Calculated properties

gaseous CF2BrI⁻, doublet, anion of: bromodifluoroiodomethane by ωB97X-D3(BJ) -> Hirshfeld spin population on the Br atom 0.15, Hirshfeld spin population on the I atom 0.41
gaseous SiFBrI, name: bromofluoroiodosilyl radical by ωB97X-D3(BJ) -> Hirshfeld spin population on the Br atom 0.13, Hirshfeld spin population on the I atom 0.18